First-principles data

AlHCl adsorbed on Al/Ni-terminated NiAl(110) was studied in rev-vdW-DF2, where its net Bader charge on the adsorbate equals 0.46 e, its work function change on adsorption (one adsorbate per 0.94 nm²) equals 0.32 eV and its highest harmonic wavenumber of the adsorbate equals 1636 cm-1.
Within ωB97M-V/SMD//B3LYP-D4 with no outer waters, aqueous [Pt(C3H4N2)(OH)(H2O)2]⁺ (square planar, singlet, ligand bound by 1 ring N, protonated at ring N; ligand, in any protonation state: pyrazole) is found to have a HOMO energy of -9.295 eV, a LUMO energy (may be a diffuse state) of 0.539 eV, a continuum solvation energy of -291.4 kJ/mol and a dipole moment (about the center of mass) of 5.71 D.